| compound | symmetry | case | theory | remark | result |
|---|---|---|---|---|---|
| BiCs2LaSe4 | P2/m | - | PBEsol | - | electron effective mass 0.31 m_e |
| AlY | Cmcm | - | PBEsol | - | density of states within about 0.2 eV of the Fermi level 1.179 states/eV per atom; mean Fermi velocity 2.694 10⁵ m/s |
| Al4LaNb2 | I4/mmm | Ta_Nb, 1 in 8 | SCAN+rVV10 | - | density of states within about 0.4 eV of the Fermi level 0.684 states/eV per atom |
| AgBiCu4 | F-43m | Pd_Cu, 1 in 16 | r2SCAN | - | lattice constant a 7.147 Å; mean distance from the doped site to its 6 nearest neighbours 2.615 Å; change in volume per atom 1.173 % |
| STe3Zn4 | P3m1 | Ga_Zn (site 4 of 4), 1 in 16 | r2SCAN | - | computed gap between filled and empty levels 0.000 eV |
| In2Te | Cmcm | - | r2SCAN+SOC | - | volume 31 Å³/atom |
| Pd3S(100) | Cmcm | 14.6 Å film | HSE06 | doubtful: it includes the strain energy of another functional's geometry | surface energy 1.2 J/m2 |
| In3Se4 | R-3m | Ta_In (6-fold site), 16.7% Ta | r2SCAN+D3(BJ) | - | density of states within about 0.4 eV of the Fermi level 0.409 states/eV per atom |
| NNbTa | Cm | S_N (site 2 of 2), 16.7% S | LDA | - | density of states within about 0.4 eV of the Fermi level 0.506 states/eV per atom |
| AlAsInSb(11-20) | P3m1 | 8.6 Å film | PBEsol | - | electron affinity 3.9 eV |
| Ca4PbTe5 | I4/mmm | - | PET-MAD-S 1.6 (machine-learned potential) | - | lowest optical phonon at the zone centre (negative if imaginary) 29.41 cm⁻¹ |
| Ga4Se3Te3(010) | Cm | 4.0 Å film | r2SCAN | - | electron affinity 3.8 eV |